initially bare Mo(100), after adsorbing 20.2 F per nm², removal of one surface atom as MoF4(g), 0.79 nm² cell / RPBE//r2SCAN+rVV10 (remark: not checked against measurements; a rebuilt layer, which a real surface needn't reach; an upper bound; r2SCAN+rVV10's magnetism here may be an artefact) / removal energy (at the easiest site found, with any ligands taken from the surface) 0.75 eV
bixbyite In2O3 (Ia-3), W on the In site next to C on the O site, charge +1, C1 symmetry, local vibrational mode: the highest of 2, mainly a stretch of W-C / r²SCAN / share of the mode's kinetic energy (on the defect's C) 0.92 / share of the mode's kinetic energy (on a W 1.83 Å from the defect's C) 0.03 / angle of the motion from a ⟨111⟩ direction (for the defect's C) 15 degrees
surface reaction CC(O)CHC(C)O_ads → CC(O)CHCO_ads + C_ads over Rh(211) / rev-vdW-DF2 (remark: this method missed its lab check; a much lower path may exist) / activation barrier from the adsorbed reactant 1.52 eV
cubic InP (F-43m), Si on the In site, charge state +1, free-carrier scattering neglected, defect concentration 1 × 10²⁰ cm⁻³ / PBEsol (partly with r2SCAN force constants) + T-matrix and Boltzmann transport (remark: the same calculation in r2SCAN missed its lab check on dopants that give free carriers) / mean phonon-defect scattering rate from the mass change alone (0.5 THz) 0.032 ns⁻¹ / mean phonon-defect scattering rate from the mass change alone (1 THz) 0.61 ns⁻¹ / mean phonon-defect scattering rate from the mass change alone (1.5 THz) 4.6 ns⁻¹ / mean phonon-defect scattering rate from the mass change alone (2 THz) 26 ns⁻¹ / mean phonon-defect scattering rate from the mass change alone (3 THz) 120 ns⁻¹